Simulation summary

At the HSE06 level, Ag₂PdO₃ [R3c] shows a calculated electronic band gap of 1.53 eV. At the HSE06 level, Na2LaAg(BO3)2 [P21/c] shows a calculated Eg^dir of 4.15 eV, a density ρ of 4.35 g/cm3 and an energy relative to competing phases of 36 meV/atom. At the r²SCAN level, Ti3SiN2 [P63/mmc] shows a bulk modulus K of 219 GPa. At the r²SCAN level, SrTi2O5 [C2] shows a net magnetization of 0.00 μB/atom. According to PBEsol, with HSE06's band energies, SiP [P4₂/m] (carriers: holes) has an acoustic-phonon contribution to the hole resistivity, to the nearest 5% of 0.00 % and a hole DOS effective mass from the HSE06 band structure of 0.46 m₀. At the r2SCAN+D4 level, Ge2SiAs [R-3m] shows a formation energy from the elements of 0.00 eV per atom. According to HSE06, Na₃PdH₅ [P4/mbm] has a calculated Eg^dir of 3.40 eV. At the r2SCAN+rVV10 level, ordered Sn₀.₃₇₅Ge₀.₅Si₀.₁₂₅ [R3m] shows a net magnetization of 0.00 μB/atom. According to r²SCAN, CaTiNiPtBi₂ [I2₁2₁2₁] has a net magnetization of 0.00 μB/atom. At the GGA-PBEsol level, Ti₄MoC₅ [I4/m] shows a bulk modulus K of 291 GPa. At the r2SCAN+rVV10 level, K₂HfReO₆ [Fm-3m] shows a bulk modulus K of 195 GPa. As measured, GaP (F-43m) has a smallest direct gap of 2.76 eV (300 K), a band gap of 2.24 eV (300 K) and a density of 4138 kg/m³ (zincblende, 298 K). According to HSE06+D3, cubic GaP has a calculated Eg^dir of 3.03 eV, a calculated band gap with SOC of 2.18 eV, a density ρ of 4.24 g/cm3 and an energy relative to competing phases of -406 meV/atom.